Benchmark for FeTi2S4 (C2/m)

Density: calculated: DFT (PBEsol) 4.527 g/cm³ | experiment: 3.95 g/cm³ (heideite)